Crystal & Symmetry & System & Theory & Remark & Result \\
\hline
MoOsB4 & P-6m2 & - & DFT (PBE) & - & net moment 0.00 μB/atom \\
AgBiSeCl2 & Cmcm & gap: HSE06, wavelength: 589, thickness: 500 & r2SCAN+rVV10 & - & calculated Kane energy of the transition across the least direct gap 0.00 eV \\
LiCaN & Pnma & (011) surface plane, against: water & band alignment (HSE06, as a correction to r2SCAN) & - & margin for making hydrogen at pH 7 by HSE06 3.50 eV; margin for making oxygen at pH 7 by HSE06 -2.32 eV; limiting margin for splitting neutral water by HSE06 -2.32 eV \\
Cu$_2$Hg$_4$S$_5$ & Amm2 & - & r2SCAN meta-GGA & - & volume 23.2 Å³/atom \\
Ba$_3$MnFe$_2$O$_9$ & P$\bar{3}$m1 & - & r2SCAN meta-GGA & the magnetic order is undecided & net moment 0.42 μB/atom \\
N2S3Cl2 & P21 & - & a learned potential, harmonic, on a structure that the potential relaxed and DFT didn't & - & lowest optical phonon at Γ (negative if imaginary) by a learned potential 49 cm⁻¹; highest phonon at Γ without the LO shift by a learned potential 1032 cm⁻¹; lowest phonon among the waves that double the cell (negative if imaginary) by a learned potential 20 cm⁻¹; most imaginary phonon (negative, or 0 if there is none) by a learned potential 0 cm⁻¹; top of the phonon spectrum by a learned potential 1033 cm⁻¹; mean phonon frequency by a learned potential 338 cm⁻¹ \\
Rb$_3$NiO$_2$(O$_2$)$_2$ & P$\bar{1}$ & - & r2SCAN+U & - & net moment 0.10 μB/atom \\
Rb2NaOsO6 & Cc & - & r2SCAN meta-GGA & the magnetic order is undecided & largest atomic moment 0.80 μB; magnetisation 0.08 T; lead of parallel spins over the best other order 0.0 meV per magnetic atom \\